Simulation summary

We ran CHGNet 0.3.0 (machine-learned potential) on ZnCdNi₄O₈ (space group I4̄m2, tetragonal) and found that its ΘD (elastic) is 325.0 K.
We ran MACE-MPA-0 (machine-learned potential) on the (101̄0) facet of TaN (tantalum nitride) (space group P6₃/mmc, hexagonal) (5.1 Å thick film) and found that its surface energy is 1.86 J/m².
When Te₅S₃ (space group Pm3̄m, cubic) is calculated with optB88-vdW, the electronic density of states near the Fermi level (within about 0.4 eV) is 0.606 states/eV per atom and the highest Γ-point phonon frequency of the simulation cell is 210.7 cm^-1.
We ran PET-OMat-S (machine-learned potential) on GaAlPSb(112̄0) (space group R3m, rhombohedral) (8.2 Å thick film) and found that its surface energy is 0.46 J/m².
We ran rev-vdW-DF2 on neutral Ti_Hf in HfTiSi₄ (space group Amm2, orthorhombic) (30 atoms/cell) and found that its electronic density of states near the Fermi level (within about 0.4 eV) is 0.273 states/eV per atom.
When Hf₂Ag(100) (space group I4/mmm, tetragonal) (6.4 Å thick film) is calculated with GGA-PBE, the electronic density of states near the Fermi level (within about 0.2 eV) is 1.230 states/eV per atom.
We ran LDA on TaNbCP(112̄0) (space group P6̄m2, hexagonal) (8.1 Å thick film) (remark: doubtful: the cells may differ in a second way, such as a distortion that only some of them made, so their differences needn't come from the stated change) and found that its electronic density of states near the Fermi level (within about 0.2 eV) is 0.410 states/eV per atom.
When NbSiC₂ (space group P6₃mc, hexagonal) is calculated with SevenNet-l3i5 (machine-learned potential), the elastic stiffness coefficient c44 is 43.57 GPa, the ν_VRH is 0.353, the longitudinal wave velocity of the polycrystalline aggregate is 7.672 km s⁻¹, the aggregate shear-wave velocity VS is 3.655 km s⁻¹ and the ΘD (elastic) is 529.6 K.
We ran GGA-PBEsol on the (100) facet of TiSi (titanium monosilicide) (space group Cmmm, orthorhombic) (10.9 Å thick film) and found that its workfunction is 3.90 eV.
We ran GGA-PBE on Cu₃AgCl₄ (space group P4̄3m, cubic) and found that its me* is 0.21 m_0.
We ran r²SCAN on Zr_Nb in AlB2-type niobium diboride (space group P6/mmm, hexagonal) (1/8 substitution) and found that its cell parameter a is 3.109 Å, its c-axis lattice parameter is 3.351 Å, its ⟨dNN⟩ (dopant site, 12-fold coordination) is 2.471 Å and its relative change in volume per atom is 1.290 %.
We ran PBE+D3(BJ) on Sb_S in TaMoSSe₃ (space group P3m1, trigonal) (1/4 substitution) and found that its cell parameter a is 3.308 Å, its c-axis lattice parameter is 12.80 Å, its ⟨dNN⟩ (dopant site, 3-fold coordination) is 2.855 Å and its relative change in volume per atom is 1.579 %.
When As_S (next to 1 Cd and 3 Mg) in Cd₂MgS₃ (space group P3m1, trigonal) (1/12 substitution) is calculated with PET-OMat-S+D3(BJ) (machine-learned potential), the substitution energy E_sub is 3.17 eV.
When a sheet of Pd₂TeSe₃ (space group P2₁, monoclinic) (2-layer stack) is calculated with rev-vdW-DF2 (remark: doubtful), the E_vac − E_VBM is 4.97 eV.
When Mo_W in NbWSe₄ (space group P6̄m2, hexagonal) (1/4 substitution) is calculated with GFN1-xTB (tight binding) (remark: doubtful: it relaxed to a cell whose proportions differ from the given one's by over 8%), the electronic density of states near the Fermi level (within about 0.4 eV) is 0.535 states/eV per atom.
When HfO₂ (hafnium oxide) (space group P4₂/nmc, tetragonal) is calculated with optB88-vdW (remark: doubtful), the hole effective mass (harmonic mean over directions) is 1.204 m_0.
We ran rev-vdW-DF2 on a sheet of PbBrI (space group R3m, rhombohedral) (2-layer stack) (remark: doubtful) and found that its electron affinity χ is 4.06 eV.
When the (100) surface of CsPbBr3 (space group I4/mcm) (12.5 Å film) is calculated with LDA, the electron affinity χ is 4.11 eV.
When AgInCuSn (space group Pmn2₁, orthorhombic) is calculated with LDA, the calculated band gap Eg is 0.00 eV.
We ran GGA-PBEsol on In₂AlGaSn₈P₄ (space group P6̄m2, hexagonal) and found that its cell volume per atom is 23.4 Å^3/atom.
We ran SCAN on LiTi₂O₄ spinel and found that its electronic density of states near the Fermi level (within about 0.4 eV) is 0.338 states/eV per atom.
When Ba₂ZnO₃(001) (space group C2/c, monoclinic) (6.2 Å thick film) is calculated with revTPSS, the electron affinity χ is 1.61 eV.
When β-tin nitride (space group P6₃/m, hexagonal) is calculated with GGA-PBEsol, the cell parameter a is 8.851 Å and the c-axis lattice parameter is 3.443 Å.
We ran GGA-PBEsol on a (001) film of ZrTiO₄ (zirconium titanate) (film thickness ca. 8 Å, Miller indices {001} in the underlying tetragonal lattice, S substitution at the outermost O positions) and found that its calculated Eg (direct) is 1.332 eV.
We ran HSE06@PBE on SnPtSSe₃ (space group Pm, monoclinic) and found that its calculated Eg (direct) is 0.924 eV.
When body-centered cubic potassium(110) (7.5 Å thick film) is calculated with WC, the workfunction is 2.42 eV. In the lab, it shows a work function of 2.39 eV (single crystal, (110) face).
We ran PBE+D3(BJ) on As_Se in a sheet of SiSSe (1/12 substitution) (remark: doubtful: it includes the strain energy of another functional's geometry) and found that its substitution energy E_sub is 1.78 eV.
When Ge substituting for Al (site 3 of 4) in kyanite (Al2SiO5) (space group P-1) (1 in 8) is calculated with HSEsol (remark: doubtful: a missing or small moment may come from starting with too little spin, or none), the calculated largest eigenvalue gap in the neighborhood of the Fermi level is 4.260 eV, the calculated energy separation between the highest filled and lowest empty states is 0.000 eV, the net magnetic moment of the simulation cell (spin only) is 0.000 μ_B and the highest spin magnetic moment among all atomic sites is 0.000 μ_B. Experiment gives undoped Al2SiO5 (kyanite, P-1) a band gap of 9.4 eV (300 K, normal-incidence specular reflectance).
We ran PET-MAD-S 1.6 (machine-learned potential) on W₂MoGeSi₅(010) (space group Fmm2, orthorhombic) (6.8 Å thick film) and found that its surface energy is 2.36 J/m².
We ran r²SCAN on a neutral Al-on-Ag antisite (site 3 of 4) in AgAl (space group Pm) (32-atom cell) and found that its average outward breathing displacement of the defect's nearest neighbours is -0.019 Å and its greatest distance moved by any host atom is 0.091 Å.
When Nb₃C₂I (space group P3̄m1, trigonal) is calculated with GGA-PBEsol, the electronic density of states near the Fermi level (within about 0.4 eV) is 0.466 states/eV per atom.
We ran PET-OMAD-S (machine-learned potential) on a neutral Sn-on-Ge antisite (next to 3 Ge and 1 Sn) in SnGe4Si (space group P3m1) (24-atom cell, from the pure elements) and found that its E_f is 0.11 eV.